Simulation summary

Crystal, Symmetry, Case, Theory, Remark, Result
HfZrS4, -, two-dimensional (2D) nanosheet, HSE06@PBE, -, CBM depth below vacuum 4.80 eV
VReSe4, -, two-dimensional (2D) nanosheet, DFT (r2SCAN), -, direction-averaged hole mass mh (harmonic mean) 1.454 m₀
AsSbSe2Te, -, sheet, PET-OMat-S+D3(BJ) (machine-learned potential), -, lowest zone-centre optic mode frequency (negative when imaginary) 60.31 cm⁻¹
orthorhombic HfZr2TiS8, Pmm2, -, DFT (PBEsol), -, largest local magnetic moment (spin contribution) 0.223 μB
orthorhombic ZrMo3N4, Cmmm, -, PET-OMat-S (machine-learned potential), -, lowest zone-centre optic mode frequency (negative when imaginary) -275.4 cm⁻¹
MoAg, Cmmm, "+2% uniaxial strain along [001], other dimensions held", DFT (PBE), -, DOS within ~0.2 eV of EF 0.742 states/eV per atom; E_strain 4.512 meV atom⁻¹; applied uniaxial stress (σ > 0 for tension) 4.445 GPa
orthorhombic WTiO4, Cmmm, +1% uniaxial strain along [001], DFT (PBEsol), -, average volume per atom 10.8 Å³ per atom
rhombohedral AlB3N4, R3m, at 1.5 GPa, DFT (PBE), doubtful, direction-averaged hole mass mh (harmonic mean) 0.910 m₀
Ni2PBr, R3m, -, DFT-LDA, -, DOS within ~0.2 eV of EF 1.072 states/eV per atom; Fermi velocity averaged over the Fermi surface 2.714 10⁵ m/s; spin polarization near the Fermi level -16.56 %; largest local magnetic moment (spin contribution) 0.194 μB
monoclinic In5Sb4Bi, Cm, -, DFT (PBEsol), -, average volume per atom 35.3 Å³ per atom
tetragonal CuSnO2, P4mm, "+3% uniaxial strain along [100], other dimensions held", DFT-LDA, doubtful, E_strain 7.775 meV atom⁻¹
Ga3AlSbAs3, Pm, -, GFN1-xTB (tight binding), without LO-TO splitting, highest-frequency Γ mode without LO–TO splitting 335 cm⁻¹
Sr2PbGeO6, Fm-3m, -, SevenNet-l3i5 (machine-learned potential), -, lowest zone-centre optic mode frequency (negative when imaginary) -179.9 cm⁻¹
tetragonal MnGaGe, P4/nmm, "+1% biaxial strain in the (100) plane, other dimensions held", DFT (PBE), doubtful, spin polarization near the Fermi level 2.46 %
Re2SSe3, P-6m2, -, PBE+D3(BJ), -, ρ 9.672 g/cc; mean nearest-neighbour distance 2.485 Å; unit-cell parameter a 3.167 Å; c lattice constant 25.36 Å; average Re-site bond length (6 nearest neighbors) 2.504 Å
O3-NaVS2, R-3m, on the lattice of NaCrS2, PET-OMat-S (machine-learned potential), without LO-TO splitting, highest-frequency Γ mode without LO–TO splitting 294 cm⁻¹
Janus SnSSe, P3m1, +2.4% biaxial strain in the (0001) plane, HSE06@PBE, -, calculated minimum direct band gap 1.317 eV
orthorhombic OsMnO4, Cmmm, -, rSCAN, doubtful, DOS within ~0.2 eV of EF 0.371 states/eV per atom; spin polarization near the Fermi level 11.26 %; largest local magnetic moment (spin contribution) 2.837 μB
orthorhombic dipotassium monofluorophosphate, Pnma, -, DFT (r2SCAN), doubtful, direction-averaged hole mass mh (harmonic mean) 3.451 m₀
B1 vanadium monocarbide, -, -, DFT (PBE), -, DOS within ~0.2 eV of EF 0.573 states/eV per atom; Fermi velocity averaged over the Fermi surface 4.600 10⁵ m/s
tetragonal KMgScN2, P-4m2, -, GW (G₀W₀@PBE), -, calculated band gap 2.58 eV
CdAl2GeO6, R3, +1.5% shear strain between [1-100] and [11-20], DFT (PBE), -, calculated band gap 2.50 eV
TiSe2, -, sheet, DFT-LDA, -, E_form -1.09 eV/atom
trigonal SiGe, P3m1, -, Tersoff (force field), -, average volume per atom 21.3 Å³ per atom